Crystal  Symmetry  Case  Theory  Remark  Result
(010)-oriented AlGaSc3N5 surface  Imm2, #44  4.4 Å slab  r2SCAN+D3(BJ)-ATM  -  E_vac − E_CBM 2.46 eV
Sn2NiF6  P-3  sheet, 2 layers  DFT-r2SCAN  -  net spin moment 0.22 Bohr magnetons per atom
CaFAt  P4/nmm, #129  ultrathin sheet, N = 3 layers  rVV10  -  cleavage energy 0.32 J/m^2
carbon nitride imide (HC2N3)  -  (110) facet, 7.7 Å slab  DFT-r2SCAN  -  E_vac − E_CBM 3.44 eV
MgNa4Ge2Se6  C2, #5  point defect K_Na (site 4 of 4), 1 of 8 replaced  MS-PBEl  doubtful: it includes the strain energy of another functional's geometry  substitutional energy 0.07 eV
(110)-oriented Pd2Ca3As4 surface  C2/m, #12  8.1 Å slab  DFT-r2SCAN  -  work function 3.66 eV
(100)-oriented Al4Cr3 surface  I4/mmm, #139  7.5 Å slab  optB86b-vdW  doubtful  computed energy band gap 0.00 eV
CrPt5  -  (010) film, about 12 Å thick, with Ni for the outermost Pt  DFT-HSE06  doubtful  work function 3.77 eV
InLaMgSiO6  I-4, #82  -  DFT-PBEsol  -  computed energy band gap 1.74 eV
Sc2HfCu  P4/mmm  (110) surface, 6.7 Å film  r2SCAN+SOC  -  work function 3.30 eV
La4MoSeS2Te8  Cm  -  r2SCAN+D3(BJ)  doubtful: it includes the strain energy of another functional's geometry  E_f -1.08 eV atom⁻¹
(010)-oriented NbRbS3 surface  Cmc2_1, #36  12.2 Å slab  DFT-PBEsol  doubtful  work function 4.56 eV
(10-10)-oriented Ni4Sr2GeSi surface  P-3m1, #164  7.0 Å slab  HISS  -  computed energy band gap 0.00 eV
Hf5Ru4In  P4/mmm  (110) surface, 4.5 Å film  DFT-HSE06  doubtful  density of states within about 0.2 eV of the Fermi energy 0.624 states/eV per atom
ordered Zr0.25Ti0.75O2  Cm, #8  -  DFT-r2SCAN  -  E_f -3.44 eV atom⁻¹
(010)-oriented AuPtNb surface  Cmcm, #63  14.9 Å slab  DFT-r2SCAN  -  work function 5.28 eV